bare Mo(110), etch step CH3F(g) → CH3 (on 3 Mo) + F (on 3 Mo) (CH3F breaking its C-F bond), 1.12 nm² cell by RPBE//r2SCAN+rVV10 (remark: not checked against measurements; its electronic state is in doubt) => pre-reaction adsorption energy, negative for a bound state 0.10 eV
*SiH2Cl → *SiH2 + *Cl over W(110) by RPBE//rev-vdW-DF2 => ETS − EIS, with the adsorbed reactant as initial state 0.50 eV
gaseous PtCl2, name: platinum dichloride by CCSD(T)//ωB97X-D3(BJ) (remark: not checked against measurements) => ionisation energy (vertical) 10.64 eV, adiabatic ionization energy 10.62 eV, vertical electron affinity 3.46 eV, AEA 3.59 eV, vertical photodetachment energy of the anion 3.74 eV
zinc-blende GaP, native P interstitial (P_{i}), charge-state-specific ground-state geometry by r2SCAN (remark: not checked against measurements) => relaxation volume in charge state 0 22.3 Å^3, min. slope of formation energy vs. (001) biaxial tensile strain across orientational variants of the defect, charge 0 -151 meV/%, (dE_f/dε_∥)_max over orientations, (001) biaxial strain, tension positive, q = 0 -120 meV/%, lowest slope of formation energy vs. tensile strain among defect orientations, uniaxial stress along [110], charge 0 -123 meV/%, highest slope of formation energy vs. tensile strain among defect orientations, uniaxial stress along [110], charge 0 5 meV/%
wurtzite CoO(0001) with 5.7 bridging OH per nm² (a model of cobalt's native oxide), reaction O-H* + HfCl4 → O-HfCl3* + HCl, 1.40 nm² cell by HSE06-D3(BJ)//r2SCAN+rVV10 (remark: r2SCAN+rVV10 missed its lab check on barriers; other bonds change too; the products lie above the transition state; the saddle covers only an earlier part of the step; the saddle covers only part of the step) => ETS relative to the separated reactants -2.71 eV
copper–strontium neutral-atom pair in isolation, lowest electronic state obtained, classical binary collision, repulsive part of the potential only, energy in the centre-of-mass frame by scalar-relativistic MP2 (remark: not checked against measurements; less sure, as one determinant describes the pair poorly) => σMT(E = 100 eV) 3.86 Å², σMT(E = 300 eV) 2.41 Å², σMT(E = 1000 eV) 1.37 Å², σMT(E = 3000 eV) 0.718 Å²
β-Si3N4(0001) (6.0 NH2/nm², 6.0 NH/nm²), C atom (in C10H24N3W; bonded to 3 H and N; one of 2 alike) of the adsorbed product of the step N-H* + W(NtBu)2(NMe2)2 → N-W(NtBu)2(NMe2)* + HNMe2, areal coverage of 0.67 per square nanometer by r2SCAN on r2SCAN+rVV10 geometries (remark: the product may have lower forms) => ground-state q_Bader(C) 0.37 e, q_Bader(C) with the core hole (hole charge included) -0.77 e, Bader electrons gained by the adsorbate upon core-hole creation (overestimates the charge transfer) 0.12, range of initial-state C 1s core-level shifts among like atoms (max − min) 0.14 eV
O-adsorbed Cu(100) (θ = 3.9 O/nm², initially adsorbate-free surface), 1.01 nm² surface cell by RPBE//r2SCAN+rVV10 (remark: r2SCAN+rVV10 missed its lab check on level shifts) => Φ 4.80 eV, work-function difference, modified minus unmodified surface 0.46 eV
Ir(PF3)3 adsorbed on Al/Ir-terminated IrAl(110) by rev-vdW-DF2 => net QTAIM charge on the adsorbate -0.92 e, work function shift on adsorption at 1 adsorbate per 1.79 nm² 0.16 eV, upper end of the adsorbate's harmonic vibrational spectrum 857 1/cm
ionizing electron–BCl2(O2CH) collision in the gas phase that yields the BCl2 cation, a neutral O2CH fragment and 2 free electrons by B2GP-PLYP-D3(BJ)//ωB97X-D3(BJ) (remark: not checked against measurements) => thermochemical threshold at 0 K 13.00 eV
intermediate minimum on the reaction profile for Ge–Si scission by the F⁻ anion in the water-solvated SiGe model cluster Ge(SiH3)(OH)2-SiH3, 6 further explicit waters, etchant at 1 mol/L, direct path with no adduct; at this point: with the bond broken and a new group on the center by B3LYP-D4/C-PCM => Ge–Si_LG distance (LG: leaving group) 4.077 Å, d(Ge–F) of the new bond 1.800 Å, angle between the newly formed bond and the leaving-group bond 117 °
amorphous 4:1:1 indium-gallium-zinc oxide, O atom (bonded to 2 In and 1 Zn; 3.67 Å from the defect) at interstitial H (charge -1; as H on metal; nearest metals In at 1.9 Å, In at 2.0 Å, Ga at 2.8 Å, In at 3.0 Å and In at 3.1 Å) by LAK on r2SCAN geometries (remark: such values missed their lab check; a learned potential made the glass; usually not the lowest form at this charge) => ¹⁷O NMR quadrupolar coupling parameter C_Q 5.02 MHz
tetragonal YB4 (space group P4/mbm), at the r2SCAN equilibrium geometry by LAK + Boltzmann transport with a constant mean free path (remark: the same calculation in r2SCAN missed its lab check; so anisotropic that a polycrystal's value can lie far from the mean) => ordinary RH (B ∥ a, B → 0, 295 K) -1.04 ×10⁻¹⁰ m³/C, normal Hall coefficient at 295 K in a weak magnetic field parallel to c (negative for n-type conduction) -16.6 ×10⁻¹⁰ m³/C, ordinary Hall effect (OHE) coefficient averaged over orientations at 295 K (weak field, negative for electrons) -6.23 ×10⁻¹⁰ m³/C
gas-phase dissociative ionization e⁻ + GaMe2(iPr) → GaMe(iPr)⁺ + CH3 + 2 e⁻ by CCSD(T)//ωB97X-D3(BJ) (remark: not checked against measurements) => thermochemical threshold at 0 K 9.06 eV
InGaZnO4 (space group P2/m), vacancy of Zn next to a vacancy of Zn, Ga and Zn ordered in rows, charge -1, spin 1/2, about C1 symmetry, nucleus: In with 5 O at 2.09 to 2.18 Å, 3.23 Å from the atom with the most spin by r2SCAN on HSE06 geometries (remark: the isotropic part lacks core polarization) => isotropic hyperfine coupling constant a_iso for ¹¹⁵In -7.00 MHz, ¹¹⁵In dipolar hyperfine coupling T (A∥ = A_iso + 2T) 0.79 MHz
missing O atom near the interface of amorphous HfO2 with amorphous InGa3Zn2O8, 5.8 Å into the amorphous HfO2 from interface 1, total charge +1, reaction: H in the O vacancy → the vacancy + H on a nearby anion by HISS + transition-state theory with a kT/h prefactor (remark: one path at one site in one model; may include a change elsewhere in the stack; not checked against measurements) => log10 kf (kf in s⁻¹, ZPE-corrected) at 125 °C -22.1, log10 kf (kf in s⁻¹, ZPE-corrected) at 400 °C -7.5
the aqueous cleavage of the Si-O bond of Si(OSiH3)F2-OSiH3 (a cluster model of SiO2) by HF2⁻, 3 further explicit waters, etchant at 1 mol/L, associative path by LC-ωPBE-D3(BJ)/SMD//B3LYP-D4 (remark: this method missed its lab check; the change with temperature is unreliable) => log10(k_Eyring/s⁻¹) per bond at 80 °C with 1 mol/L etchant 6.1
AlF3(s) (space group R-3c), etch reaction AlF3(s) + 3 CH3SH(g) → Al(SCH3)3(g) + 3 HF(g) by HSE06-D3(BJ)//r2SCAN+rVV10 (remark: only r2SCAN+rVV10 has a lab check's verdict) => energy of the overall reaction per atom removed 5.09 eV
reaction Ru(CH3)Cp(CO)2(g) + 6 HCOOH(g) → Ru(s) + 14 CO(g) + 10 H2(g) by rev-vdW-DF2 (remark: this method missed its lab check, putting depositions too far uphill) => reaction energy without zero-point or thermal corrections 16.17 eV, reaction free energy at 200 °C with each gas at 1 bar 2.30 eV, reaction free energy at 300 °C with each gas at 1 bar -0.04 eV, reaction free energy at 400 °C with each gas at 1 bar -2.38 eV
the gas-phase ligand exchange HfF4 + AlCl3 → HfClF3 + AlCl2F by collision-limit rate theory on r2SCAN-D4//ωB97X-D3(BJ) (remark: not checked against measurements; no saddle was found, and the real rate may be far lower; the pair may be trapped as a complex) => log10 of the upper-bound bimolecular rate constant in cm³/(molecule·s) at 100 °C (high-pressure limit) -9.6, log10 of the upper-bound bimolecular rate constant in cm³/(molecule·s) at 200 °C (high-pressure limit) -9.6, log10 of the upper-bound bimolecular rate constant in cm³/(molecule·s) at 300 °C (high-pressure limit) -9.6, log10 of the upper-bound bimolecular rate constant in cm³/(molecule·s) at 400 °C (high-pressure limit) -9.5
P6_3mc GaN with a substitutional Sn_Ga concentration of 9.2×10²⁰ cm⁻³ (2.08% of Ga sites), periodic charge-neutral doping, pristine r2SCAN lattice constants, SOC not included by r2SCAN (remark: not checked against measurements) => valence-band shift ΔEv relative to the undoped crystal, aligned at the host cores -0.035 eV, spectral weight retained by the valence band edge 99 %, Sn contribution to the valence band maximum 0.2 %, change in CBM energy due to doping, with the host atom cores as reference -0.131 eV, fraction of spectral weight preserved at the conduction band edge 98 %, Sn contribution to the conduction band minimum 2.8 %
amorphous Al2O3 film surface with an areal OH density of 7.2/nm², reaction O-[C4H12NSi]* + Mo(NMe2)4 → O-Mo(NMe2)3* + [C4H12NSi]NMe2 (Mo(NMe2)4 = tetrakis(dimethylamido)molybdenum) at a full inhibitor layer of bis(dimethylamino)dimethylsilane (bound by SiMe2(NMe2)2 + H* → SiC4H12N* + C2H7N; 1.8 per nm²), 1.11 nm² supercell by rev-vdW-DF2//r2SCAN+rVV10 (remark: not checked against measurements; one patch of a glass that a learned potential made; the slab has a lower form) => overall reaction energy, separated reactants to separated products 0.76 eV
Te_S in free-standing monolayer 2H-MoS2 by HSE06 => lowest-energy charge state for a mid-gap Fermi level 0.00 e, only stable charge state q 0.00 e
trigonal Ni2Al3 (space group P-3m1), (11-21) surface, outer planes as cut: Ni/Al/Ni/Al at depths of 0.0/0.3/0.5/0.9 Å, axes: 4.0 × 4.0 × 4.9 Å by rev-vdW-DF2 (remark: not checked against measurements) => surface energy (at mid-range chemical potentials) 2.5 J/m^2, surface energy (Al-poor limit) 2.4 J/m^2, surface energy (Al-rich limit) 2.6 J/m^2
C dangling bond (backed by three Si, a C adatom on the hollow site) near the interface of SiO2 on the polar faces of 4H-SiC (model 4), 0.5 Å into the amorphous SiO2 from interface 1, the Si face, (0001), of 4H-SiC against SiO2, total charge 0, reaction: C• + H2 → C-H + H by r2SCAN+rVV10 (remark: one path at one site in one model; the released atom ends up bonded, not free; the same calculation in HSE06 missed its lab check) => energy of the reaction-path starting point relative to the neutral dangling bond and H2 at infinite separation -0.06 eV, apparent reaction barrier measured from the isolated neutral dangling bond and gaseous H2 0.37 eV, energy of the reaction-path end point relative to the neutral dangling bond and H2 at infinite separation -2.27 eV, asymptotic reaction energy (separated reactants to separated products) 0.04 eV
tetragonal (P42/nmc) ZrO2 with Y on 6.25% of the cation sites, compensating vacancies on 1.56% of the O sites and uncompensated vacancies on 3.12% of the O sites, stress-free, one quasi-random Zr30Y2O61 cell by r2SCAN (remark: the same calculation in r2SCAN+rVV10 missed its lab check) => mean static relative permittivity at constant strain 43.3, lowest principal static dielectric constant at constant strain 21.9, intermediate principal static dielectric constant at constant strain 50.1, largest principal low-frequency dielectric constant, clamped (fixed strain) 57.9
aqueous conversion of [Au(C2O4)(H2O)2]⁺ (square planar, singlet, ligand bound by 2 carboxyl O) to [Au(C2HO4)(OH)(H2O)2]⁺ (square planar, singlet, ligand bound by 1 carboxyl O, protonated at carboxyl O), balanced by liquid water; ligand, in any protonation state: oxalate by r2SCAN-D4/SMD//B3LYP-D4 with no outer waters (remark: not checked against measurements) => standard Gibbs energy change at 25 °C 19.8 kJ/mol
a rearranged form of amorphous SiO2 with OH, after replacing 4.1 OH per nm² by Cl, 1.45 nm² cell by r2SCAN+rVV10 (remark: a rebuilt layer, which a real surface needn't reach; one patch of a glass that a learned potential made) => q_Cl from Bader charge analysis, averaged over added Cl with 1 Si in the first coordination shell -0.78 e, d(Cl-Si), mean for added Cl bonded to 1 Si 2.017 Å
SiOₓ (amorphous, x = 1.75, cell formula Si40O70), reaction Si-O + NH3 → Si-NH2 + H-O of one molecule with one Si-O bond, attack on the Si of an SiO4 unit at one 1.63 Å bond chosen for a low saddle point, leaving O shared by 2 Si with a bridging angle of 140° by r2SCAN+rVV10 (remark: this method missed its lab check on reaction energies; the glass is a bond-switching model) => Gibbs free energy of reaction at 25 °C with each gas at 1 bar 0.47 eV, Gibbs free energy of reaction at 400 °C with each gas at 1 bar 1.01 eV, Gibbs free energy of reaction at 900 °C with each gas at 1 bar 1.68 eV
one Bi atom on suspended single-layer 1H-WS2 with a vacancy cluster of one W plus three nearest-neighbour S atoms, cut from the top face by r2SCAN+rVV10 (remark: not checked against measurements) => Eb(top→bottom) through the sheet, referenced to the landing site 1.88 eV, energy barrier for penetration through the sheet from below, measured from the landing site 1.80 eV
amorphous gallium zinc oxide with an atomic Ga:Zn ratio of 1:1, Ga atom (bonded to 4 O; 3.96 Å from the defect) at interstitial H (charge +1; as a hydroxyl; nearest metals Ga at 2.4 Å, Ga at 2.4 Å, Ga at 2.9 Å, Ga at 3.1 Å and Ga at 3.7 Å) by r2SCAN (remark: not checked against measurements; a learned potential made the glass; without the cell's charged background, about 0.2 eV higher per unit of positive charge; with the core hole its sign may differ) => Ga 1s binding energy shift in the initial-state approximation, relative to the Ga mean in the pristine film 0.06 eV, initial-state ΔBE(Ga 1s) vs. the same atom without the defect -0.03 eV
monoclinic ZrO2 (space group P21/c), C–Ta complex (CO–TaZr), charge -1, at a 4-fold site of O, C1 symmetry, atom: the defect's C, with 1 Ta, 3 Zr and 3 O as neighbours by r2SCAN => Einstein frequency along the stiffest axis (all other atoms fixed) 831 1/cm, ν̃_E (intermediate-stiffness axis, all other atoms fixed) 620 1/cm, ν̃_E (softest axis, all other atoms fixed) 575 1/cm